bare Mo(110), Cl atom (in Cl2Ti; bonded to Ti, and to Mo of the surface; one of 2 alike) of reacted TiCl4 (split into Cl2Ti (on Mo) and 2 × Cl (on Mo)), coverage 0.89 per nm² | r²SCAN on r²SCAN+rVV10 geometries (remark: other products may be lower) | Q_Bader of Cl (ground state) -0.68 e | Bader atomic charge q(Cl) in the core-hole final state, hole charge counted -0.09 e | number of electrons gained by the adsorbate on core-hole formation from Bader analysis, which overestimates the charge transfer 0.62
free pair of neutral argon and zinc atoms, lowest electronic state found, relative to the separate atoms | scalar-relativistic r²SCAN (remark: not checked against measurements) | pair potential V(r) at r = 1.8 Å 4.075 eV | pair potential V(r) at r = 2 Å 2.225 eV | pair potential V(r) at r = 2.2 Å 1.263 eV | pair potential V(r) at r = 2.4 Å 0.727 eV | pair potential V(r) at r = 2.6 Å 0.416 eV | pair potential V(r) at r = 2.8 Å 0.234 eV